DFT results

With LDA, we obtain for Ni5Sn [Cmmm] (remark: doubtful: it includes the strain energy of another functional's geometry) a formation energy from the elements of -0.1 eV per atom.
Calculations on MgAg4Sn [F-43m] with PET-OMat-S (machine-learned potential) yield a formation energy from the elements of -0.1 eV per atom.
With PET-OMat-S (machine-learned potential), we obtain for SnCdGe₂As₄ [P1, triclinic] a formation energy from the elements of 0.0 eV per atom.
With vdW-DF, we obtain for Co2Pt2Cu3 [C2/m] (remark: doubtful: it includes the strain energy of another functional's geometry) a formation energy from the elements of 0.0 eV per atom.
With PBEsol, we obtain for MoCo₂Ni [I4/mmm, tetragonal] a formation energy from the elements of -0.1 eV per atom.
Calculations on Cr₃Ni [Cmmm, orthorhombic] with RPA@r2SCAN yield a formation energy from the elements of 0.0 eV per atom.
With HSE06, we obtain for KLiCdS2 [C2/m] a formation energy from the elements of -1.2 eV per atom.
Calculations on TiCr3C2N2 [C2/m] with PET-OMat-S (machine-learned potential) yield a formation energy from the elements of -0.4 eV per atom.